SrTiV₂O₈ (space group C2/c); r²SCAN; energy separation between the two highest valence bands 0.00 eV